Calculations on Sr2IrRhN2 (space group Pmmm) with GGA-PBEsol yield a theoretical band gap of 0.00 eV.
Calculations on ZnAu2Pd2 (space group I4/mmm, tetragonal) with r²SCAN yield a lattice constant a of 2.930 Å, a lattice constant c of 18.10 Å, a density of 14.37 g/cm³ and a mean distance to the nearest neighbour of 2.693 Å.
With GGA-PBEsol, we obtain for Zn2Be2Se3Te (space group R3m, rhombohedral) a theoretical smallest direct gap of 0.952 eV.
Calculations on TaWSe3Te (space group Pm) with BEEF-vdW yield a volume of 24.2 Å³/atom.
With r²SCAN, we obtain for Al5W3 (space group Pmmm, orthorhombic) (keeping the Nb3Al5 lattice) a density of states within about 0.2 eV of the Fermi level of 0.656 states/eV per atom.
Calculations on PtZrSe2Te2 (space group Pm, monoclinic) with rVV10 yield a volume of 26.3 Å³/atom.
With r²SCAN, we obtain for PtRh2Cu (space group I-4m2, tetragonal) a resistivity at 300 K of 8.3 μΩ cm.
With rVV10, we obtain for NbS2F2 (space group P-1, triclinic) a lowest optical phonon at the zone centre (negative if imaginary) of 115.4 cm⁻¹.